We ran DFT-r2SCAN on V5NiRu6 (space group Immm) and found that its energy of formation is -0.27 eV/atom.